{"formula": "cubic GaMnPtV", "sg": "F-43m, cubic", "xc": "r²SCAN", "real part of the dielectric function at 633 nm": 15, "ε″(633 nm)": 20}
{"formula": "NiV2Se4", "sg": "C2/m", "xc": "r²SCAN", "real part of the dielectric function at 633 nm": 6.5, "ε″(633 nm)": 11}
{"formula": "rhombohedral MgPd4ScSn2", "sg": "R-3m, rhombohedral", "xc": "r²SCAN", "real part of the dielectric function at 633 nm": 1.9, "ε″(633 nm)": 12}
{"formula": "cubic RhSbSc", "sg": "F-43m, cubic", "xc": "r²SCAN", "real part of the dielectric function at 633 nm": 13, "ε″(633 nm)": 2.0}
{"formula": "orthorhombic O4RhRu", "sg": "Cmmm, orthorhombic", "xc": "r²SCAN", "real part of the dielectric function at 633 nm": 0.40, "ε″(633 nm)": 6.8}
{"formula": "cubic GeMgRhRu", "sg": "F-43m, cubic", "xc": "r²SCAN", "real part of the dielectric function at 633 nm": 5.8, "ε″(633 nm)": 15}
{"formula": "tetragonal BiHf2SbSc2", "sg": "I4mm, tetragonal", "xc": "r²SCAN", "real part of the dielectric function at 633 nm": 1.3, "ε″(633 nm)": 15}
{"formula": "monoclinic Ca2N4NbTa", "sg": "P2/m, monoclinic", "xc": "r²SCAN", "real part of the dielectric function at 633 nm": 4.1, "ε″(633 nm)": 1.7}
{"formula": "orthorhombic Ga4Ni4Y3", "sg": "Immm, orthorhombic", "xc": "r²SCAN", "real part of the dielectric function at 633 nm": -8.4, "ε″(633 nm)": 14}
{"formula": "V5Mn4Ru", "sg": "P4/mmm", "xc": "r²SCAN", "real part of the dielectric function at 633 nm": 4.1, "ε″(633 nm)": 22}
{"formula": "orthorhombic Al5La6Zn", "sg": "Cmmm, orthorhombic", "xc": "r²SCAN", "real part of the dielectric function at 633 nm": -1.8, "ε″(633 nm)": 22}
{"formula": "rhombohedral Ba2Pd3Sn", "sg": "R-3m, rhombohedral", "xc": "r²SCAN", "real part of the dielectric function at 633 nm": 0.14, "ε″(633 nm)": 11}